DFT results

| Formula | Space group | System | Functional | Remark | top zone-centre optical mode [cm-1] |
|---|---|---|---|---|---|
| Ag2Cu3Al2 | #12 | -2% axial strain in the [001] direction | PBEsol | without LO-TO splitting | 282 |
| Hg8Se5Te3 | P3m1 | - | PBEsol | without LO-TO splitting | 171 |
| Cu2InAlSSe3 | #1 | - | MACE-MPA-0+D3(BJ) (machine-learned potential) | without LO-TO splitting | 396 |
| Co2AlSi | #225 | +1.6% biaxial strain parallel to (110), zero out-of-plane strain | MACE-MPA-0 (machine-learned potential) | without LO-TO splitting | 337 |
| Ba2CoGa | #160 | +0.5% axial strain in the [11-20] direction | PET-OMat-S (machine-learned potential) | without LO-TO splitting | 177 |
| TaRuFe4 | #216 | - | r2SCAN | without LO-TO splitting | 443 |
| Ge3C | #160 | - | PBEsol | without LO-TO splitting | 617 |
| Y2In | #194 | +1.2% axial strain in the [1-100] direction | HSE06 | without LO-TO splitting | 169 |